First-principles data

U₂Ni₂Sn (P4/mbm) by r²SCAN => size of the spin moment per uranium atom with spin-orbit interaction included 1.82 Bohr magnetons
Ti₃RhAl₂C (Fd3̄m) by r²SCAN => mean Bader basin volume V_Bader of Ti 10.5 Å^3, mean Bader basin volume V_Bader of Rh 29.7 Å^3, mean Bader basin volume V_Bader of Al 10.5 Å^3, mean Bader basin volume V_Bader of C 14.3 Å^3
Sc₃CoPt₂ (Cmmm) by r²SCAN+SOC => magnetic anisotropy constant K 1.34 MJ/m³, MCA energy 0.86 meV per magnetic atom, spin magnetisation 0.12 T
AcFeIO₆ (P312) by r²SCAN => in-plane (ab) electron effective mass 2.4 m_e
fluor-topaz (Al₂SiO₄F₂) by HSE06 => theoretical band gap 8.08 eV
LaMgRu₂Ge₂ (P4mm) by r²SCAN => electron occupation of the 5d subshell per lanthanum atom 2.2, mean energy of the filled lanthanum 5d states measured from the Fermi level -2.57 eV, electron occupation of the 4f subshell per lanthanum atom 0.2, mean energy of the filled lanthanum 4f states measured from the Fermi level -1.80 eV, electron occupation of the 4d subshell per ruthenium atom 7.6, mean energy of the filled ruthenium 4d states measured from the Fermi level -2.49 eV
La2IrPd3In2 (P3m1) by r²SCAN => unscreened Drude plasma frequency ħω_p 3.99 eV, minimum unscreened ħω_p over polarizations 2.74 eV, lowest plasmon energy 11.62 eV, localised surface plasmon Q factor (−ε1/ε2) for 633 nm light 0.36, percentage of solar radiation absorbed by an opaque slab 40 %, T_vis of a 10 nm film 35 %
Sc₃Cu₄Sn₄ (Immm) by r²SCAN => average interband ε₂ between 800 and 2500 nm 24
BaBiAuTe₃ (P2₁/m) by r²SCAN+rVV10 => mean Bader basin volume V_Bader of Ba 28.3 Å^3, mean Bader basin volume V_Bader of Bi 25.7 Å^3, mean Bader basin volume V_Bader of Au 23.9 Å^3, mean Bader basin volume V_Bader of Te 41.8 Å^3
La₄O₄(PO₄)Cl (Pmn2₁) by r²SCAN => electron occupation of the 5d subshell per lanthanum atom 1.1, La 5d-band center vs. VBM (occupied states) -1.83 eV, electron occupation of the 4f subshell per lanthanum atom 0.2, La 4f-band center vs. VBM (occupied states) -0.99 eV, electron occupation of the 3p subshell per phosphorus atom 1.0, P 3p-band center vs. VBM (occupied states) -5.06 eV
Cu₂O(SeO₄) (C2/c) by r²SCAN => V/N 11.8 Å3/atom
C₁₀H₁₁CrNO₂ (P2₁/m) by r²SCAN+rVV10 => hole effective mass perpendicular to the ab plane 44 m_e
Mg3ZrCu4 (R-3m) by r²SCAN => average QTAIM charge of Mg 1.56 e, average QTAIM charge of Zr 1.35 e, average QTAIM charge of Cu -1.50 e
InZrTe₂ (R3m) by r²SCAN+rVV10 => In 5s PDOS at EF (states/eV/In atom) 0.066, In 5p PDOS at EF (states/eV/In atom) 0.69, Zr 4d PDOS at EF (states/eV/Zr atom) 1.25, Te 5s PDOS at EF (states/eV/Te atom) 0.019, Te 5p PDOS at EF (states/eV/Te atom) 0.11
Fe₃OF₇ (Cc) by r²SCAN+U shifted to the HSE06 gap => photon energy hν at the 1 per micron onset of direct absorption 4.02 eV, theoretical optical absorption onset relative to Eg 0.01 eV, photon energy hν at the 10 per micron onset of direct absorption 4.32 eV, α_dir(589 nm) 0.00 per μm, ideal solar conversion efficiency of a 0.5 micron thick PV cell without phonon-assisted absorption 0.0 %
EuZn₁₃ (Fm3̄c) by r²SCAN => spectral reflectance R(λ) at 450 nm 70 %, spectral reflectance R(λ) at 550 nm 68 %, spectral reflectance R(λ) at 633 nm 67 %, spectral reflectance R(λ) at 650 nm 67 %
lithium peroxide (Immm) by r²SCAN => electron density-of-states effective mass 2.2 m_e, electron effective density of states (Nc) at 300 K 8.1e+19 per cm³, energy of the next conduction band above the lowest one 4.75 eV, effective mass (holes) 2.1 m_e, valence-band density-of-states effective mass 2.5 m_e, effective density of states at the valence band edge at 300 K 1e+20 per cm³
NiNb₃Se₆ (P6₃22) by r²SCAN => principal component of the electric field gradient at the nickel site -0.61 ×10²¹ V/m², asymmetry parameter η of the Ni EFG tensor 0.00, absolute value of the nuclear quadrupole coupling constant of nickel 2.38 MHz, highest NQR transition frequency for Ni 1.19 MHz, principal component of the electric field gradient at the selenium site 8.69 ×10²¹ V/m², asymmetry parameter η of the Se EFG tensor 0.42
Zn₂SnTa₂O₈ (C2/c) by r²SCAN => average QTAIM charge of Zn 1.35 e, average QTAIM charge of Sn 1.57 e, average QTAIM charge of Ta 2.97 e, average QTAIM charge of O -1.28 e
La₂Al₃Sn₃ (Pmmm) by r²SCAN => Fermi-level density of states 0.56 per eV per atom
YScAu₄ (P4/mmm) by r²SCAN => L* 77, a* value 1, colour coordinate b* 5, C*ab 5
Y₃Sc₃ReTe₂ (P6̄2m) by r²SCAN => Fermi-level density of states 0.66 per eV per atom
C₁₅H₆F₄INO (P2₁) by r²SCAN+rVV10 => V/N 11.4 Å3/atom
KSr₄(BO₃)₃ (Ama2) by r²SCAN => electron occupation of the 3p subshell per potassium atom 6.0, K 3p-band center vs. VBM (occupied states) -12.66 eV, electron occupation of the 2p subshell per boron atom 1.1, B 2p-band center vs. VBM (occupied states) -3.91 eV, electron occupation of the 2p subshell per oxygen atom 5.1, O 2p-band center vs. VBM (occupied states) -2.26 eV